1. YP5 (No. 11), uniaxially strained by +3% along [100]: PBEsol total energy per atom referenced to zero strain 4.558 meV atom⁻¹, σ_uniaxial (tensile > 0) 2.555 GPa